First-principles data

tetragonal FeCoGa (100) (space group #107), film 7.1 angstroms in thickness / r2SCAN / specific surface energy: 1.98 J/m^2
orthorhombic TaNbMo₂ (010) (space group #35), film 9.2 angstroms in thickness / r2SCAN / specific surface energy: 2.67 J/m^2
TaNbMoP3 (space group Cm), (010) surface, 8.2 Å film / PBEsol / specific surface energy: 2.71 J/m^2
tetragonal TaNb₂Al (110) (space group #123), film 11.9 angstroms in thickness / optPBE-vdW (remark: doubtful: it includes the strain energy of another functional's geometry) / specific surface energy: 2.19 J/m^2